At the r²SCAN+rVV10 level, La4As3Se in I4/mmm (remark: metallic, and in good metals electrons carry most of the heat) shows a bulk over shear modulus of 1.67, a longitudinal sound speed of 4.65 km/s, a transverse sound speed of 2.69 km/s, a mean sound speed of 2.98 km/s, a Debye temperature of 289 K and a minimum lattice thermal conductivity of 0.59 W/(m K).
According to DFT-r2SCAN, the Zr-Zn-Al compound Zr3ZnAl in Cmcm, #63 (remark: metallic, and in good metals electrons carry most of the heat) has a bulk over shear modulus of 2.97, a longitudinal sound speed of 5.07 km/s, a transverse sound speed of 2.44 km/s, a mean sound speed of 2.74 km/s, a Debye temperature of 301 K and a minimum lattice thermal conductivity of 0.75 W/(m K).
At the DFT-r2SCAN level, BaSc2Si3O10 in P21/m shows a bulk over shear modulus of 2.02, a longitudinal sound speed of 7.04 km/s, a transverse sound speed of 3.84 km/s, a mean sound speed of 4.29 km/s, a Debye temperature of 551 K and a minimum lattice thermal conductivity of 1.5 W/(m K).
At the DFT-r2SCAN level, magnesium rhodium aluminum boride (Mg2Rh5AlB2) in P4/mbm, #127 (remark: metallic, and in good metals electrons carry most of the heat) shows a bulk over shear modulus of 1.91, a longitudinal sound speed of 6.45 km/s, a transverse sound speed of 3.58 km/s, a mean sound speed of 3.99 km/s, a Debye temperature of 510 K and a minimum lattice thermal conductivity of 1.4 W/(m K).
At the r²SCAN+rVV10 level, barium zinc tin fluoride (BaZnSn2F8) in P-1, #2 shows a bulk over shear modulus of 2.73, a longitudinal sound speed of 3.08 km/s, a transverse sound speed of 1.53 km/s, a mean sound speed of 1.71 km/s, a Debye temperature of 205 K and a minimum lattice thermal conductivity of 0.55 W/(m K).
At the DFT-r2SCAN level, ordered TiPdAgIn0.5Al0.5 in P-4m2, #115 (remark: metallic, and in good metals electrons carry most of the heat) shows a bulk over shear modulus of 3.60, a longitudinal sound speed of 4.69 km/s, a transverse sound speed of 2.11 km/s, a mean sound speed of 2.38 km/s, a Debye temperature of 279 K and a minimum lattice thermal conductivity of 0.77 W/(m K).
According to DFT-r2SCAN, ordered Sr0.5Ca0.5AuZn in P-3m1, #164 (remark: metallic, and in good metals electrons carry most of the heat) has a bulk over shear modulus of 3.01, a longitudinal sound speed of 3.21 km/s, a transverse sound speed of 1.54 km/s, a mean sound speed of 1.73 km/s, a Debye temperature of 180 K and a minimum lattice thermal conductivity of 0.43 W/(m K).
According to DFT-r2SCAN, V6GaAl5 in Immm (remark: metallic, and in good metals electrons carry most of the heat) has a bulk over shear modulus of 1.42, a longitudinal sound speed of 6.69 km/s, a transverse sound speed of 4.03 km/s, a mean sound speed of 4.46 km/s, a Debye temperature of 545 K and a minimum lattice thermal conductivity of 1.4 W/(m K).
At the DFT-r2SCAN level, the Sc-V-Ru compound Sc4VRu5 in P4/mmm, #123 (remark: metallic, and in good metals electrons carry most of the heat) shows a bulk over shear modulus of 2.33, a longitudinal sound speed of 5.86 km/s, a transverse sound speed of 3.06 km/s, a mean sound speed of 3.43 km/s, a Debye temperature of 408 K and a minimum lattice thermal conductivity of 1.1 W/(m K).
At the r²SCAN+rVV10 level, InAlAs2 in R3m shows a bulk over shear modulus of 1.92, a longitudinal sound speed of 4.90 km/s, a transverse sound speed of 2.72 km/s, a mean sound speed of 3.03 km/s, a Debye temperature of 307 K and a minimum lattice thermal conductivity of 0.67 W/(m K).
According to DFT-r2SCAN, KHSeO3 in P-1 has a bulk over shear modulus of 1.61, a longitudinal sound speed of 3.69 km/s, a transverse sound speed of 2.15 km/s, a mean sound speed of 2.39 km/s, a Debye temperature of 293 K and a minimum lattice thermal conductivity of 0.76 W/(m K).
At the DFT-r2SCAN level, the Pd-Cu-Ag-Au compound Pd2CuAgAu4 in P4/mmm, #123 (remark: metallic, and in good metals electrons carry most of the heat) shows a bulk over shear modulus of 4.76, a longitudinal sound speed of 3.60 km/s, a transverse sound speed of 1.46 km/s, a mean sound speed of 1.65 km/s, a Debye temperature of 195 K and a minimum lattice thermal conductivity of 0.57 W/(m K).
According to DFT-r2SCAN, the Pd-Cu-Bi compound Pd5Cu2Bi in I4/mmm, #139 (remark: metallic, and in good metals electrons carry most of the heat) has a bulk over shear modulus of 3.71, a longitudinal sound speed of 4.22 km/s, a transverse sound speed of 1.88 km/s, a mean sound speed of 2.12 km/s, a Debye temperature of 255 K and a minimum lattice thermal conductivity of 0.72 W/(m K).
At the r²SCAN+U level, cobalt aluminum oxide (Co2AlO4) in Imma, #74 shows a bulk over shear modulus of 2.25, a longitudinal sound speed of 8.04 km/s, a transverse sound speed of 4.25 km/s, a mean sound speed of 4.75 km/s, a Debye temperature of 668 K and a minimum lattice thermal conductivity of 2.1 W/(m K).
According to DFT-r2SCAN, BaMgZn2Al in I-4m2 (remark: metallic, and in good metals electrons carry most of the heat) has a bulk over shear modulus of 1.67, a longitudinal sound speed of 4.22 km/s, a transverse sound speed of 2.44 km/s, a mean sound speed of 2.71 km/s, a Debye temperature of 280 K and a minimum lattice thermal conductivity of 0.61 W/(m K).
According to r²SCAN+rVV10, Y5IrTe4 in I4/mmm (remark: metallic, and in good metals electrons carry most of the heat) has a bulk over shear modulus of 1.79, a longitudinal sound speed of 4.08 km/s, a transverse sound speed of 2.31 km/s, a mean sound speed of 2.57 km/s, a Debye temperature of 252 K and a minimum lattice thermal conductivity of 0.53 W/(m K).